Simulation summary

SiO2 on Si(001) under 1.5% biaxial tension, Si atom (bonded to 3 Si at 2.41 to 2.52 Å; 1.8 Å from the defect's centre; 8.4 Å into the Si from the interface) at a Si vacancy (charge -1; spin moment 1 μB; 7.6 Å into the Si from the interface) in a stack by PBEsol ΔSCF on HSE06 geometries (remark: atoms' shifts narrowly missed their lab check; one small model of the interface; the mean of any spin-split line; the frozen core made Si's shifts 12% too large in test molecules) -> core-level Si 2p binding-energy shift (relative to the same atom without the defect) 0.09 eV
Q³ α-cristobalite SiO2(101) surface (4.9 SiOH nm⁻²), loss peak (mostly the free O-H stretch of hydrogen-bonded OH2 bonded to Mg) in the infrared difference spectrum (after less before, reacting groups only, field normal to the surface, 20 cm-1 line width) of the step Mg-O-H* + HfCl4 → Mg-O-HfCl3* + HCl (earlier: MgCp2 binds at O-H and loses Cp as CpH, then H2O replaces the grafted group's Cp with OH, releasing CpH), cell area 1.6 nm² by r2SCAN+rVV10 (remark: not checked against measurements; other bonds also changed, which the equation doesn't show; the product may have lower forms) -> infrared intensity lost (per cell, as that of one line of the same height) 6.6 km/mol
the gas-phase protolysis SiCl(CH3)3 + CH3C(O)OH → Si(CH3)3(OC(CH3)(O)) + HCl by ωB97X-D3(BJ) -> Si-Cl distance (reacting bond in the first reactant) 2.08 Å, Si-Cl Mayer bond order (reacting bond in the first reactant) 1.09, Hirshfeld charge on the Si in the first reactant 0.39 e, H-O distance (reacting bond in the second reactant) 0.97 Å, H-O Mayer bond order (reacting bond in the second reactant) 0.95
Mo(110) slab with a p(2×1) array of O adatoms in threefold-coordinated hollows (½ monolayer), C atom (bonded to 3 H and N; one of 8 alike) of intact adsorbed Hf(NMe2)4, surface coverage 0.89 nm⁻² by PBEsol ΔSCF on r2SCAN+rVV10 geometries (remark: not checked against measurements; partly dissociated, with a bond stretched by over 18%; at best metastable, as a reacted form is lower; the hole is probably overscreened in this small cell; a charge-transfer final state, so the main line may lie higher) -> core-level C 1s binding-energy shift (relative to C bonded to 3 H and N in gaseous Hf(NMe2)4, a mean over 8 such atoms, after adding the adsorbate-free surface's work function) 0.39 eV